Calculated properties

3C-SiC(001)-2×1, otherwise covered with H, reaction H2O(g) → OH* + H* (dissociative adsorption) at the two atoms of one dimer (bare Si and bare Si), periodic surface cell, 1.52 nm² | r²SCAN+rVV10 | ZPE correction to the activation barrier, relative to the adsorbed state -0.15 eV | difference in zero-point energy between the transition state and the separated reactants -0.03 eV | zero-point correction to E$_{ads}$ before reaction 0.12 eV | ZPE contribution to the overall reaction energy, from the separated reactants to the product 0.07 eV
a-InGaO (In:Ga = 3:1), In atom (bonded to 6 O; to 7 O without the defect; 2.56 Å from the defect) at an O vacancy (charge +2; the missing O was bonded to 3 In and 1 Ga; nearest metals In at 2.1 Å, In at 2.2 Å, In at 2.6 Å, Ga at 2.6 Å and In at 3.6 Å) | LAK on r²SCAN geometries (remark: such values missed their lab check, which had only other elements; a learned potential made the glass; the sign means little, as η is near 1) | C_Q(¹¹⁵In) 176 MHz
the reaction Ni(iPr-amd)2* → Ni(CH3CH(CH3)NC(CH2)NCH(CH3)CH3)(iPr-amd)* + H* on Ni/Si-terminated NiSi(111) precovered with 3.9 I per nm², 1.54 nm² cell, iPr-amd: N,N'-diisopropylacetamidinate | harmonic transition-state theory on rev-vdW-DF2 (remark: this method missed its lab check on clean surfaces' barriers; the barrier may be too high, as the path starts above the reactants' lowest state; may be too fast, as any rise to the separated fragments isn't counted) | log10(k$_f$/s⁻¹) at 200 °C -4.6 | log10(k$_f$/s⁻¹) at 300 °C -1.6 | log10(k$_f$/s⁻¹) at 400 °C 0.5 | log10 of the unblocked reaction probability per gas-surface encounter at 300 °C (no blocking by the layer) -9.0
initially bare InP(110), after adsorbing 2.7 I per nm², 1.47 nm² cell | r²SCAN+rVV10 (remark: a rebuilt layer, which a real surface needn't reach; this method missed its lab check on level shifts) | vacuum level shift relative to the unmodified surface, referenced to the electrostatic potential deep in the slab 0.70 eV